At the LAK on r²SCAN geometries level, a hydroxyl's O at interstitial H (charge +1) in non-crystalline In–Ga–Zn oxide with [In]:[Ga]:[Zn] = 1:1:4 (remark: such values missed their lab check; a learned potential made the glass; some sites include a lasting rearrangement of the glass) shows an average magnitude of C_Q = e²qQ/h for ¹⁷O across 15 sites of 5.26 MHz, an unsigned ¹⁷O QCC (C_Q), min. over 15 sites of 3.75 MHz, a greatest magnitude of C_Q = e²qQ/h for ¹⁷O among 15 sites of 7.55 MHz, a 1σ variation over 15 sites in the unsigned ¹⁷O NMR quadrupolar coupling C_Q of 0.94 MHz, a mean absolute ¹⁷O NQCC (C_Q) for the 3 sites with a first coordination shell of 1 Ga and 2 Zn of 5.25 MHz and a mean absolute ¹⁷O NQCC (C_Q) for the 4 sites with a first coordination shell of 1 In and 2 Zn of 4.83 MHz.